Simulation summary

| Compound | System | Method | Remark | Lattice thermal conductivity at 300 K (with only the defect's mass change) [W/(m K)] |
|---|---|---|---|---|
| 3C-SiC | Sn atom occupying a C lattice site (Sn_{C}), q = +3, S = 3/2, without phonon–carrier scattering, n_def = 1×10²⁰ cm⁻³ | PBEsol (partly with r²SCAN force constants) + T-matrix and Boltzmann transport | the same calculation in r2SCAN missed its lab check on dopants that give free carriers; leaves out scattering by the defect's spin or reorientation; may not be converged in the phonon mesh; from a small supercell, whose images affect the defect strongly | 180 |